## brownmillerite barium indate, (001) in-plane biaxial strain of -1%
PET-OMat-S (machine-learned potential) results
energy relative to the unstrained cell: 2.007 meV/atom
mean in-plane stress, positive in tension: -1.789 GPa

## Nb₂TaSiGe₅ (C2, #5), (001) in-plane biaxial strain of -1.2%
HSE06 results
energy relative to the unstrained cell: 5.538 meV/atom
mean in-plane stress, positive in tension: -4.854 GPa

## spinel ZnGa2O4 (Fd-3m), +0.5% biaxial strain in the (001) plane
PET-OMAD-S (machine-learned potential) results
energy relative to the unstrained cell: 0.379 meV/atom
mean in-plane stress, positive in tension: 1.151 GPa

## NiAl₄ (I4/m, #87), (001) plane strained biaxially by +2.4%, remaining dimensions unchanged
EAM (force field) results
energy relative to the unstrained cell: 9.241 meV/atom
mean in-plane stress, positive in tension: 4.037 GPa

## Hf₂NiCu₃AlGa (P3m1, #156), (0001) plane strained biaxially by +2.25%, remaining dimensions unchanged
PET-OMat-S (machine-learned potential) results
energy relative to the unstrained cell: 14.27 meV/atom
mean in-plane stress, positive in tension: 6.444 GPa

## AuIn (Pnma, #62), +3.6% [100] uniaxial strain, lateral dimensions fixed
r2SCAN+SOC results
remark: doubtful
energy relative to the unstrained cell: 8.965 meV/atom

## MgV₂O₅ (Cmcm, #63), under +3.38% shear between [001] and [100]
PET-OMat-S (machine-learned potential) results
energy relative to the unstrained cell: 3.885 meV/atom
shear stress: 2.745 GPa

## Cu₇Sn₃ (C2/m, #12), uniaxial [001] strain of -1.5%
r2SCAN results
remark: doubtful: the k-mesh, or the interpolation on it, may be too coarse
energy relative to the unstrained cell: 0.695 meV/atom
uniaxial stress, positive in tension: -1.253 GPa